DFT results

[HSE06 (partly with r2SCAN force constants) + T-matrix and Boltzmann transport] beta-Ga2O3, interstitial Zn atom, +2 charge state, 1 × 10²⁰ defects per cm³, excluding scattering by free carriers, isotropic average (remark: the same calculation in r2SCAN missed its lab check on dopants that give free carriers; the defect's scattering is probably a little low): lattice thermal conductivity at 300 K with defect scattering from force-constant changes only (defect mass neglected) = 12.4 W m-1 K-1
[HSE06 (partly with r2SCAN force constants) + T-matrix and Boltzmann transport] 4H-SiC [P63mc], interstitial Ti, 4H polytype, charge +2, 2 unpaired electrons, no free-carrier scattering, 1e20 defects/cm³ (remark: the same calculation in r2SCAN missed its lab check on dopants that give free carriers; the defect's scattering is probably a little low; leaves out scattering by the defect's spin or reorientation; from a small supercell, whose images affect the defect strongly): 300 K lattice thermal conductivity k⊥c = 244 W m-1 K-1, lattice contribution to the thermal conductivity in the c direction at 300 K = 207 W m-1 K-1